DFT results

hydroxylated α-cristobalite SiO2(101) (single silanols, 4.9 OH/nm²), band of the skeletal bend at N bonded to two C, Hf and Mg (mixed with the Hf-N stretch of N bonded to two C, Hf and Mg; one mode per cell) at the reacting site after the step Mg-O-H* + Hf(NMe2)4 → Mg-O-Hf(NMe2)3* + HNMe2 (earlier: MgCp2 binds at O-H and loses Cp as CpH, then H2O replaces the grafted group's Cp with OH, releasing CpH), 1.6 nm² surface cell | rev-vdW-DF2 (remark: not checked against measurements; the product may have lower forms) | infrared intensity (per cell, field normal to the surface): 4.7 km/mol
hydroxylated monoclinic HfO2(-111), with 2.3 terminal OH and 2.3 bridging OH per nm², band of the Hf-O stretch of OH bonded to two Hf (mixed with the antisymmetric Hf-O stretch of O bonded to three Hf and Mo; one mode per cell) at the reacting site after the step O-H* + MoF6 → O-MoF5* + HF, 1.3 nm² cell | r2SCAN+rVV10 (remark: not checked against measurements; other bonds also changed, which the equation doesn't show; the product may have lower forms; less sure, as it couples to atoms that were held) | infrared intensity (per cell, field normal to the surface): 0.0 km/mol
OH–Si(111) with one OH on every atop site, band of the bend of OH bonded to Si (mixed with the motion of the slab's own bonds; Si-O stretch of OH bonded to Si; 8 modes per cell) at the reacting site before the step O-H* + HfCl4 → O-HfCl3* + HCl, 1.2 nm² surface cell | rev-vdW-DF2 (remark: not checked against measurements; an idealized termination) | infrared intensity (per cell, field normal to the surface): 260 km/mol
a-InGaZnO4 surface at a coverage of 6.9 OH/nm², band of the bend of OH bonded to two Zn (the lower in wavenumber of 2 such; one mode per cell) at the reacting site after the step O-HfCl3* + H2O → O-HfCl2(OH)* + HCl (earlier: HfCl4 binds at O-H and loses Cl as HCl), 1.2 nm² surface cell | GGA-PBEsol (remark: not checked against measurements; one small patch, and a learned potential made the glass; other bonds also changed, which the equation doesn't show; the product may have lower forms; less sure, as it couples to atoms that were held; rough, from few k-points) | infrared intensity (per cell, summed over both in-plane directions): 100 km/mol
β-Si3N4(0001) covered with NH2 (6.0 nm⁻²) and NH (6.0 nm⁻²), band of the N-H stretch of hydrogen-bonded NH2 bonded to Hf and Si (one mode per cell) at the reacting site after the step N-HfCl2(NH2)* + NH3 → N-HfCl(NH2)2* + HCl (earlier: HfCl4 binds at N-H and loses Cl as HCl, then NH3 replaces the grafted group's Cl with NH2, releasing HCl), 1.5 nm² surface cell | r2SCAN+rVV10 (remark: not checked against measurements; the product may have lower forms) | infrared intensity (per cell, field normal to the surface): 13 km/mol
bare Mo(110), band of the Si-Cl stretch of Cl bonded to Si (mixed with the symmetric Mo-Si stretch of Si bonded to Cl and three Mo; one mode per cell) at the reacting site before the step SiH2Cl* → SiH2* + Cl* (earlier: SiH2Cl2 dissociates at its bond to Cl), 1.1 nm² cell | r2SCAN+rVV10 (remark: not checked against measurements) | infrared intensity (per cell, field normal to the surface): 70 km/mol
otherwise H-terminated Ge(110), band of the Ge-H stretch of GeH bonded to three Ge (2 modes per cell) beside the reacting site before the step Si2H6(g) → Si2H5* + H* (at two bonded surface atoms (bare Ge and bare Ge)), 1.4 nm² surface cell | rev-vdW-DF2 (remark: not checked against measurements) | infrared intensity (per cell, field normal to the surface): 31 km/mol
bare Ni(111), band of the Ni-O stretch of O bonded to Mo and Ni (2 modes per cell) at the reacting site after the step MoO2Cl2 → MoO2Cl* + Cl*, 0.8 nm² cell | rev-vdW-DF2 (remark: not checked against measurements; the product may have lower forms) | infrared intensity (per cell, field normal to the surface): 2.0 km/mol
Ir(111)-(2×2)-O (fcc hollow, 1/4 ML), band of the skeletal bend at CH bonded to two C and Ir (the 4th highest in wavenumber of 4 such; 2 modes per cell) at the reacting site after the step RuCp2 → Ru(C5H5)* + C5H5*, 1.0 nm² surface cell | rev-vdW-DF2 (remark: not checked against measurements; the product may have lower forms) | infrared intensity (per cell, field normal to the surface): 0.0 km/mol
Al2O3(0001) (α phase, bare surface), band of the Al-O stretch of O bonded to Al and Hf (one mode per cell) at the reacting site after the step HfCl3* → HfCl2* + Cl* (earlier: HfCl4 dissociates at its bond to Cl), 1.4 nm² surface cell | GGA-PBEsol (remark: not checked against measurements; other bonds also changed, which the equation doesn't show; the product may have lower forms; less sure, as it couples to atoms that were held; rough, from few k-points) | infrared intensity (per cell, summed over both in-plane directions): 450 km/mol
pristine Ru(0001), band of the antisymmetric N-C stretch of CH3 bonded to N (mixed with the rock of CH3 bonded to N; the higher in wavenumber of 2 such; 4 modes per cell) at the reacting site after the step Ta(NMe2)5 → Ta(NMe2)4* + NMe2*, 1.0 nm² surface cell | rev-vdW-DF2 (remark: not checked against measurements; the product may have lower forms) | infrared intensity (per cell, field normal to the surface): 1.7 km/mol
AlN(10-10), with one OH on each top Al and one H on each top N, band of the Al-O stretch of O bonded to Al and Hf (mixed with the Hf-O stretch of O bonded to Al and Hf; one mode per cell) at the reacting site after the step O-H* + HfCl4 → O-HfCl3* + HCl, 0.9 nm² cell | GGA-PBEsol (remark: not checked against measurements; the product may have lower forms) | infrared intensity (per cell, field normal to the surface): 170 km/mol